DFT results

LDA run on polar orthorhombic (Pca21) Hf0.5Zr0.5O2 with Gd on 6.25% of the cation sites, Ce on 3.12% of the cation sites and compensating vacancies on 1.56% of the O sites, stress-free, one quasi-random Zr15Hf14Gd2CeO63 cell, single domain, axis 1 the long one and 3 along the polarization as counted from fluorite (remark: not checked against measurements) finished: elastic constant C11 = 384 GPa, elastic constant C22 = 386 GPa, elastic constant C33 = 379 GPa, elastic constant C23 = 135 GPa, elastic constant C13 = 136 GPa, elastic constant C12 = 164 GPa
PBEsol run on wurtzite AlN with substitutional Zn on 12.5% of cations, charge-compensated by N vacancies on 4.17% of the N sublattice, stress-free, Al42Zn6N46 SQS supercell, one configuration, monodomain (remark: not checked against measurements) finished: elastic constant C11 = 321 GPa, elastic constant C12 = 122 GPa, elastic constant C13 = 99 GPa, elastic constant C33 = 308 GPa, elastic constant C44 = 92 GPa
r²SCAN run on wurtzite AlN with Sb on 25% of the cation sites, stress-free, one quasi-random Al36Sb12N48 cell, single domain (remark: not checked against measurements) finished: elastic constant C11 = 253 GPa, elastic constant C12 = 108 GPa, elastic constant C13 = 101 GPa, elastic constant C33 = 299 GPa, elastic constant C44 = 85 GPa
r²SCAN run on polar orthorhombic (Pca21) ZrO2 with Ba on 3.12% of the cation sites and compensating vacancies on 1.56% of the O sites, (111) film at +3% biaxial strain, one quasi-random Zr31BaO63 cell, single domain, axis 1 the long one and 3 along the polarization as counted from fluorite (remark: not checked against measurements) finished: elastic constant C11 = 139 GPa, elastic constant C22 = 306 GPa, elastic constant C33 = 312 GPa, elastic constant C23 = 78 GPa, elastic constant C13 = 9 GPa, elastic constant C12 = 31 GPa
r²SCAN run on Al0.67Sc0.33N (wurtzite), Mg content 4.17% and Ti content 4.17% of cation sites, stress-free, Al28Sc16Ti2Mg2N48 SQS supercell, one configuration, monodomain (remark: not checked against measurements) finished: elastic constant C11 = 299 GPa, elastic constant C12 = 146 GPa, elastic constant C13 = 131 GPa, elastic constant C33 = 193 GPa, elastic constant C44 = 100 GPa
LDA run on polar orthorhombic Hf0.5Zr0.5O2 (space group 29) with cation-site La at 12.5% and compensating O vacancies on 3.12% of the O sublattice, (111) film, 0% biaxial strain, Hf14Zr14La4O62 SQS cell, single domain, axis 1 = long axis, axis 3 ∥ P (fluorite reference) (remark: not checked against measurements; the polar phase is strongly distorted) finished: elastic constant C11 = 323 GPa, elastic constant C22 = 361 GPa, elastic constant C33 = 381 GPa, elastic constant C23 = 139 GPa, elastic constant C13 = 129 GPa, elastic constant C12 = 136 GPa
LDA run on HfO2 in the polar orthorhombic Pca2_1 structure with La replacing 3.12% and Sc replacing 3.12% of the cations, charge-balanced by vacancies on 1.56% of the O sites, zero external stress, one Hf30LaScO63 SQS supercell, one domain, index 1 for the long axis and 3 for the polar axis, pointing along P relative to fluorite (remark: not checked against measurements) finished: elastic constant C11 = 407 GPa, elastic constant C22 = 388 GPa, elastic constant C33 = 383 GPa, elastic constant C23 = 130 GPa, elastic constant C13 = 130 GPa, elastic constant C12 = 162 GPa
r2SCAN+rVV10 run on wurtzite Al0.67Sc0.33N doped with 4.17% B on the cation sites, stress-free, Al30Sc16B2N48 SQS supercell, one configuration, monodomain (remark: not checked against measurements) finished: elastic constant C11 = 301 GPa, elastic constant C12 = 149 GPa, elastic constant C13 = 133 GPa, elastic constant C33 = 207 GPa, elastic constant C44 = 104 GPa
r2SCAN+rVV10 run on wurtzite AlN with Li on 12.5% of the cation sites and Si on 25% of the cation sites, stress-free, one quasi-random Al30Si12Li6N48 cell, single domain (remark: not checked against measurements) finished: elastic constant C11 = 370 GPa, elastic constant C12 = 121 GPa, elastic constant C13 = 98 GPa, elastic constant C33 = 356 GPa, elastic constant C44 = 115 GPa
r²SCAN run on HfO2 in the polar orthorhombic Pca2_1 structure with La replacing 6.25% and Y replacing 6.25% of the cations, charge-balanced by vacancies on 3.12% of the O sites, zero external stress, one Hf28La2Y2O62 SQS supercell, one domain, index 1 for the long axis and 3 for the polar axis, pointing along P relative to fluorite (remark: not checked against measurements) finished: elastic constant C11 = 348 GPa, elastic constant C22 = 380 GPa, elastic constant C33 = 384 GPa, elastic constant C23 = 133 GPa, elastic constant C13 = 114 GPa, elastic constant C12 = 142 GPa
LDA run on polar orthorhombic Hf0.5Zr0.5O2 (space group 29) with cation-site Sr at 6.25% and compensating O vacancies on 3.12% of the O sublattice, (001) film, -2% biaxial strain, Hf15Zr15Sr2O62 SQS cell, single domain, axis 1 = long axis, axis 3 ∥ P (fluorite reference) (remark: not checked against measurements) finished: elastic constant C11 = 409 GPa, elastic constant C22 = 340 GPa, elastic constant C33 = 381 GPa, elastic constant C23 = 133 GPa, elastic constant C13 = 149 GPa, elastic constant C12 = 189 GPa
HSE06 run on wurtzite Al0.75Sc0.25N doped with 4.17% La on the cation sites, stress-free, Al34Sc12La2N48 SQS supercell, one configuration, monodomain (remark: not checked against measurements) finished: elastic constant C11 = 305 GPa, elastic constant C12 = 141 GPa, elastic constant C13 = 124 GPa, elastic constant C33 = 249 GPa, elastic constant C44 = 95 GPa
r²SCAN run on wurtzite-type GaN containing Zr at 12.5% of cation sites and charge-balancing cation vacancies at 4.17% of cation sites, stress-free, Ga40Zr6N48 SQS supercell, one configuration, monodomain (remark: not checked against measurements) finished: elastic constant C11 = 299 GPa, elastic constant C12 = 128 GPa, elastic constant C13 = 99 GPa, elastic constant C33 = 283 GPa, elastic constant C44 = 82 GPa
r2SCAN+rVV10 run on polar orthorhombic (Pca21) Hf0.5Zr0.5O2 with Ba on 6.25% of the cation sites and Ta on 12.5% of the cation sites, stress-free, one quasi-random Hf13Zr13Ta4Ba2O64 cell, single domain, axis 1 the long one and 3 along the polarization as counted from fluorite (remark: not checked against measurements) finished: elastic constant C11 = 325 GPa, elastic constant C22 = 346 GPa, elastic constant C33 = 334 GPa, elastic constant C23 = 118 GPa, elastic constant C13 = 97 GPa, elastic constant C12 = 129 GPa
r2SCAN+rVV10 run on wurtzite Al0.75Sc0.25N doped with 8.33% La on the cation sites, film orientation (0001), -1% biaxial strain, single quasi-random Al32Sc12La4N48 supercell, mono-domain (remark: not checked against measurements) finished: elastic constant C11 = 279 GPa, elastic constant C12 = 151 GPa, elastic constant C13 = 119 GPa, elastic constant C33 = 248 GPa, elastic constant C44 = 77 GPa
r²SCAN run on polar orthorhombic ZrO2 (space group 29) with cation-site Sr at 3.12% and compensating O vacancies on 1.56% of the O sublattice, (111) film, 0% biaxial strain, Zr31SrO63 SQS cell, single domain, axis 1 = long axis, axis 3 ∥ P (fluorite reference) (remark: not checked against measurements) finished: elastic constant C11 = 338 GPa, elastic constant C22 = 363 GPa, elastic constant C33 = 363 GPa, elastic constant C23 = 120 GPa, elastic constant C13 = 102 GPa, elastic constant C12 = 130 GPa
r²SCAN run on wurtzite-type Al0.75Sc0.25N containing Hf at 6.25% of cation sites and charge-balancing cation vacancies at 2.08% of cation sites, film orientation (0001), -1% biaxial strain, single quasi-random Al32Sc12Hf3N48 supercell, mono-domain (remark: not checked against measurements) finished: elastic constant C11 = 314 GPa, elastic constant C12 = 159 GPa, elastic constant C13 = 127 GPa, elastic constant C33 = 232 GPa, elastic constant C44 = 100 GPa
LDA run on Ga- and Ta-codoped o-ZrO2 (Pca2₁), Ga at 6.25% and Ta at 6.25% of the cation sublattice, zero external stress, one Zr28Ga2Ta2O64 SQS supercell, one domain, index 1 for the long axis and 3 for the polar axis, pointing along P relative to fluorite (remark: not checked against measurements) finished: elastic constant C11 = 366 GPa, elastic constant C22 = 379 GPa, elastic constant C33 = 377 GPa, elastic constant C23 = 130 GPa, elastic constant C13 = 115 GPa, elastic constant C12 = 146 GPa
LDA run on polar orthorhombic Hf0.5Zr0.5O2 (space group 29) with cation-site Gd at 6.25% and compensating O vacancies on 1.56% of the O sublattice, (001) film, -3% biaxial strain, Hf15Zr15Gd2O63 SQS cell, single domain, axis 1 = long axis, axis 3 ∥ P (fluorite reference) (remark: not checked against measurements) finished: elastic constant C11 = 460 GPa, elastic constant C22 = 381 GPa, elastic constant C33 = 425 GPa, elastic constant C23 = 157 GPa, elastic constant C13 = 164 GPa, elastic constant C12 = 225 GPa
PBEsol run on wurtzite GaN doped with 8.33% Sc on the cation sites, film orientation (0001), +2% biaxial strain, single quasi-random Ga44Sc4N48 supercell, mono-domain (remark: not checked against measurements) finished: elastic constant C11 = 291 GPa, elastic constant C12 = 105 GPa, elastic constant C13 = 94 GPa, elastic constant C33 = 295 GPa, elastic constant C44 = 89 GPa
HSE06 run on AlN (wurtzite), Sr content 8.33% and Ge content 8.33% of cation sites, stress-free, Al40Sr4Ge4N48 SQS supercell, one configuration, monodomain (remark: not checked against measurements) finished: elastic constant C11 = 333 GPa, elastic constant C12 = 127 GPa, elastic constant C13 = 107 GPa, elastic constant C33 = 329 GPa, elastic constant C44 = 99 GPa
HSE06 run on ZrO2 in the polar orthorhombic Pca2₁ phase with Y on 6.25% of the cation sublattice, layered by filling adjacent cation planes ⊥ b in turn, and charge-compensating vacancies on 1.56% of O sites, cell and ions relaxed to zero stress, Zr30Y2O63 cell, single-domain state, 1 along the long axis, 3 along P measured from the fluorite phase (remark: not checked against measurements) finished: elastic constant C11 = 334 GPa, elastic constant C22 = 386 GPa, elastic constant C33 = 383 GPa, elastic constant C23 = 125 GPa, elastic constant C13 = 97 GPa, elastic constant C12 = 129 GPa
LDA run on polar orthorhombic HfO2 (space group 29) with cation-site Ca at 3.12% and compensating O vacancies on 1.56% of the O sublattice, (001) film, -1% biaxial strain, Hf31CaO63 SQS cell, single domain, axis 1 = long axis, axis 3 ∥ P (fluorite reference) (remark: not checked against measurements) finished: elastic constant C11 = 442 GPa, elastic constant C22 = 406 GPa, elastic constant C33 = 413 GPa, elastic constant C23 = 147 GPa, elastic constant C13 = 148 GPa, elastic constant C12 = 192 GPa
PBEsol run on wurtzite GaN with Ca on 16.7% of the cation sites and Zr on 16.7% of the cation sites, stress-free, one quasi-random Ga32Ca8Zr8N48 cell, single domain (remark: not checked against measurements) finished: elastic constant C11 = 231 GPa, elastic constant C12 = 119 GPa, elastic constant C13 = 108 GPa, elastic constant C33 = 204 GPa, elastic constant C44 = 61 GPa
PBEsol run on polar orthorhombic Hf0.75Zr0.25O2 (space group 29) with cation-site Al at 12.5% and compensating O vacancies on 3.12% of the O sublattice, zero external stress, one Hf21Zr7Al4O62 SQS supercell, one domain, index 1 for the long axis and 3 for the polar axis, pointing along P relative to fluorite (remark: not checked against measurements) finished: elastic constant C11 = 259 GPa, elastic constant C22 = 351 GPa, elastic constant C33 = 335 GPa, elastic constant C23 = 117 GPa, elastic constant C13 = 69 GPa, elastic constant C12 = 108 GPa
r²SCAN run on wurtzite Al0.75Sc0.25N doped with 16.7% Gd on the cation sites, stress-free, Al28Sc12Gd8N48 SQS supercell, one configuration, monodomain (remark: not checked against measurements) finished: elastic constant C11 = 256 GPa, elastic constant C12 = 136 GPa, elastic constant C13 = 123 GPa, elastic constant C33 = 204 GPa, elastic constant C44 = 84 GPa
r²SCAN run on wurtzite AlN doped with 16.7% Gd on the cation sites, film orientation (0001), +2% biaxial strain, single quasi-random Al40Gd8N48 supercell, mono-domain (remark: not checked against measurements) finished: elastic constant C11 = 287 GPa, elastic constant C12 = 112 GPa, elastic constant C13 = 107 GPa, elastic constant C33 = 269 GPa, elastic constant C44 = 101 GPa
PBEsol run on cation–anion codoped Pca2₁ Hf0.5Zr0.5O2 (La on 6.25% of cation sites, F on 3.12% of anion sites), zero external stress, one Hf15Zr15La2O62F2 SQS supercell, one domain, index 1 for the long axis and 3 for the polar axis, pointing along P relative to fluorite (remark: not checked against measurements) finished: elastic constant C11 = 338 GPa, elastic constant C22 = 368 GPa, elastic constant C33 = 361 GPa, elastic constant C23 = 131 GPa, elastic constant C13 = 111 GPa, elastic constant C12 = 141 GPa
LDA run on wurtzite AlN doped with 8.33% Gd on the cation sites, film orientation (0001), -1% biaxial strain, single quasi-random Al44Gd4N48 supercell, mono-domain (remark: not checked against measurements) finished: elastic constant C11 = 359 GPa, elastic constant C12 = 155 GPa, elastic constant C13 = 123 GPa, elastic constant C33 = 345 GPa, elastic constant C44 = 96 GPa
LDA run on wurtzite-type ZnO containing La at 8.33% of cation sites and charge-balancing cation vacancies at 4.17% of cation sites, stress-free, Zn42La4O48 SQS supercell, one configuration, monodomain (remark: not checked against measurements) finished: elastic constant C11 = 185 GPa, elastic constant C12 = 114 GPa, elastic constant C13 = 104 GPa, elastic constant C33 = 210 GPa, elastic constant C44 = 31 GPa
LDA run on polar orthorhombic ZrO2 (space group 29) with cation-site Mg at 3.12% and compensating O vacancies on 1.56% of the O sublattice, (111) film, +2% biaxial strain, Zr31MgO63 SQS cell, single domain, axis 1 = long axis, axis 3 ∥ P (fluorite reference) (remark: not checked against measurements) finished: elastic constant C11 = 302 GPa, elastic constant C22 = 373 GPa, elastic constant C33 = 374 GPa, elastic constant C23 = 123 GPa, elastic constant C13 = 96 GPa, elastic constant C12 = 123 GPa
HSE06 run on cation–anion codoped Pca2₁ ZrO2 (Gd on 12.5% of cation sites, F on 6.25% of anion sites), zero external stress, one Zr28Gd4O60F4 SQS supercell, one domain, index 1 for the long axis and 3 for the polar axis, pointing along P relative to fluorite (remark: not checked against measurements) finished: elastic constant C11 = 323 GPa, elastic constant C22 = 372 GPa, elastic constant C33 = 369 GPa, elastic constant C23 = 128 GPa, elastic constant C13 = 98 GPa, elastic constant C12 = 126 GPa